Calculated properties

Crystal & Symmetry & System & Method & Average volume per atom [A^3/atom] \\
\hline
cubic Ba2BiTaO6 & Fm-3m & -0.8% biaxial strain in the (001) plane & PET-OMAD-S (machine-learned potential) & 15.6 \\